Calculated properties

ZrPdZn2 (space group #216) was studied in DFT-r2SCAN, where its volume-specific absorption cross-section σ_abs/V of a small sphere in H₂O (400–700 nm) equals 16 μm²/μm³ and its volume-specific absorption cross-section σ_abs/V of a small sphere in H₂O (700–1350 nm) equals 4.6 μm²/μm³.
HfZrZnAl (space group #119) was studied in DFT-r2SCAN, where its volume-specific absorption cross-section σ_abs/V of a small sphere in H₂O (400–700 nm) equals 16 μm²/μm³ and its volume-specific absorption cross-section σ_abs/V of a small sphere in H₂O (700–1350 nm) equals 6.0 μm²/μm³.
Mg2ZrNbN4 (space group #10) was studied in DFT-r2SCAN, where its volume-specific absorption cross-section σ_abs/V of a small sphere in H₂O (400–700 nm) equals 3.2 μm²/μm³ and its volume-specific absorption cross-section σ_abs/V of a small sphere in H₂O (700–1350 nm) equals 19 μm²/μm³.
Within DFT-r2SCAN, W2Rh3Zn (space group P4/mmm) is found to have a volume-specific absorption cross-section σ_abs/V of a small sphere in H₂O (400–700 nm) of 9.8 μm²/μm³ and a volume-specific absorption cross-section σ_abs/V of a small sphere in H₂O (700–1350 nm) of 4.2 μm²/μm³.